{"compound": "Cs3BiSb2O6", "space_group": "No. 164", "method": "DFT-r2SCAN", "principal component of the electric field gradient at the bismuth site [×10²¹ V/m²]": 5.13, "Bi-site field-gradient asymmetry parameter": 0.00, "modulus of the bismuth nuclear quadrupole coupling e²Qq/h [MHz]": 52.3, "maximum bismuth nuclear quadrupole resonance (NQR) frequency [MHz]": 8.72, "principal component of the electric field gradient at the antimony site [×10²¹ V/m²]": -28.3, "Sb-site field-gradient asymmetry parameter": 0.00}
{"compound": "Rh7Ge", "space_group": "No. 225", "method": "DFT-r2SCAN", "CIE 1976 lightness": 89, "CIE a*": -1, "CIELAB b*": 5, "CIELAB chroma C*": 5}
{"compound": "Y8C4O3", "space_group": "No. 12", "method": "DFT-r2SCAN", "free-carrier plasma frequency [eV]": 1.37, "√⟨v_F²⟩ [×10⁵ m/s]": 2.23, "ρλ [×10⁻¹⁶ Ω m²]": 77.0, "minimum plasma frequency [eV]": 1.29, "ħω_p (max) [eV]": 1.53, "ρ0λ along the best axis [×10⁻¹⁶ Ω m²]": 56.0}
{"compound": "ordered Rb0.5Na0.5Li3SiO4", "space_group": "No. 12", "method": "DFT-HSE06", "theoretical direct gap Eg^dir [eV]": 6.68, "theoretical band gap including spin-orbit coupling [eV]": 6.63}
{"compound": "Ba2BiSbO6", "space_group": "No. 201", "method": "DFT-r2SCAN", "average Bader volume of Ba [Å^3]": 23.5, "average Bader volume of Bi [Å^3]": 16.0, "average Bader volume of Sb [Å^3]": 8.9, "average Bader volume of O [Å^3]": 14.3}
{"compound": "La3PuO6", "space_group": "No. 148", "method": "r2SCAN+U", "principal component of the electric field gradient at the lanthanum site [×10²¹ V/m²]": -14.4, "La-site field-gradient asymmetry parameter": 0.37, "modulus of the lanthanum nuclear quadrupole coupling e²Qq/h [MHz]": 71.8, "maximum lanthanum nuclear quadrupole resonance (NQR) frequency [MHz]": 15.2}
{"compound": "Ti5NiSb2", "space_group": "I4/mcm", "method": "DFT-r2SCAN", "density of states at the Fermi level with spin-orbit coupling [per eV per atom]": 0.91}
{"compound": "BaN4", "space_group": "No. 2", "method": "DFT-r2SCAN", "mean atomic volume [A^3/atom]": 16.5}
{"compound": "FeTaNbO6", "space_group": "No. 102", "method": "r2SCAN+U shifted to the HSE06 gap", "theoretical E_onset − Eg [eV]": 0.43, "threshold energy for direct absorption of 10 per micrometer [eV]": 3.63, "optical absorption coefficient for vertical transitions at a wavelength of 589 nm [per μm]": 0.00, "ideal solar cell efficiency η (thickness L = 0.5 μm, direct absorption) [%]": 10.6}
{"compound": "Pt7InSb2", "space_group": "No. 139", "method": "DFT-r2SCAN", "per-atom electron population of the occupied Sb(5s) states": 1.6, "occupied Sb 5s band centre relative to EF [eV]": -10.57, "per-atom electron population of the occupied Sb(5p) states": 3.2, "occupied Sb 5p band centre relative to EF [eV]": -4.84}
{"compound": "LaYSn6", "space_group": "P4/mmm", "method": "DFT-r2SCAN", "CIE 1976 lightness": 88, "CIE a*": -1, "CIELAB b*": 2, "CIELAB chroma C*": 2}
{"compound": "Ca3Ag3P", "space_group": "Cmcm", "method": "DFT-r2SCAN", "reflectance at 450 nm [%]": 40, "reflectance at 550 nm [%]": 51, "reflectance at 633 nm [%]": 57, "reflectance at 650 nm [%]": 57}
{"compound": "MoMn2PtN", "space_group": "P4/mmm", "method": "DFT-r2SCAN", "absolute local spin moment on Mn including SOC [μ_B]": 3.20, "net μ_spin (SOC) [μB per formula unit]": 0.00}
{"compound": "Li2BeF4", "space_group": "R-3", "method": "DFT-r2SCAN", "mn* parallel to the (001) plane [m₀]": 0.77, "me* along c [m₀]": 0.76}
{"compound": "RbLiMgSe2", "space_group": "C2/m", "method": "r2SCAN+rVV10 shifted to the HSE06 gap", "threshold energy for direct absorption of 1 per micrometer [eV]": 3.62, "theoretical E_onset − Eg [eV]": 0.06, "threshold energy for direct absorption of 10 per micrometer [eV]": 4.63, "optical absorption coefficient for vertical transitions at a wavelength of 589 nm [per μm]": 0.00, "ideal solar cell efficiency η (thickness L = 0.5 μm, direct absorption) [%]": 0.8}
{"compound": "C22H12N2", "space_group": "P21/c", "method": "DFT-r2SCAN", "r2SCAN Eg w/o SOC [eV]": 1.83}